{"compound": "Heusler HfPd2Sn", "system": "(110) facet, film 6.9 angstroms in thickness", "method": "DFT-r2SCAN", "specific surface energy [J/m^2]": 1.39}
{"compound": "Pd4SiP", "space_group": "I41/amd", "system": "(110) facet, film 6.0 angstroms in thickness", "method": "DFT-r2SCAN", "specific surface energy [J/m^2]": 1.05}
{"compound": "Sc4Co2Cu", "space_group": "R-3m", "system": "(0001) facet, film 14.1 angstroms in thickness", "method": "DFT-PBEsol", "specific surface energy [J/m^2]": 1.13}
{"compound": "InSbTe4", "space_group": "C2/m", "system": "(010) facet, film 6.5 angstroms in thickness", "method": "mBEEF", "remark": "doubtful: it includes the strain energy of another functional's geometry", "specific surface energy [J/m^2]": 0.19}
{"compound": "AlB3N4", "space_group": "R3m", "system": "(11-20) surface, 5.4 Å film", "method": "DFT-HSE06", "specific surface energy [J/m^2]": 0.41}
{"compound": "Cd2ZnSeTe2", "space_group": "I-4m2", "system": "(100) surface, 4.4 Å film", "method": "DFT-PBEsol", "specific surface energy [J/m^2]": 0.26}
{"compound": "Au2Sb", "space_group": "P63/mmc", "system": "(0001) surface, 8.6 Å film", "method": "DFT-HSE06", "remark": "doubtful: it includes the strain energy of another functional's geometry", "specific surface energy [J/m^2]": 1.01}
{"compound": "Co2Al5", "space_group": "R-3m", "system": "(11-20) facet, film 4.1 angstroms in thickness", "method": "DFT-PBEsol", "specific surface energy [J/m^2]": 1.65}
{"compound": "Ca4Mg", "space_group": "P-421c", "system": "(001) facet, film 11.5 angstroms in thickness", "method": "WC", "remark": "doubtful: it includes the strain energy of another functional's geometry", "specific surface energy [J/m^2]": 0.78}
{"compound": "RbCdInCl6", "space_group": "P312", "system": "(11-20) surface, 10.0 Å film", "method": "DFT-PBEsol", "specific surface energy [J/m^2]": 0.18}
{"compound": "MoPd2", "space_group": "Cmcm", "system": "(100) facet, film 8.2 angstroms in thickness", "method": "EAM (force field)", "specific surface energy [J/m^2]": 1.49}
{"compound": "Mo2Al", "space_group": "P-3m1", "system": "(10-11) facet, film 4.4 angstroms in thickness", "method": "DFT-PBEsol", "specific surface energy [J/m^2]": 2.53}